Computed values

Q: What does r2SCAN+U shifted to the HSE06 gap give for Ca3 O14 Si4 V2 (C2/c, monoclinic)?
A: The index of refraction at 22° to the a-axis for a wavelength of 589 nm is 1.74, the refractive index n along [010] at λ = 589 nm is 1.75 and the index of refraction at 589 nm for light polarized 12° from the c-axis is 1.80.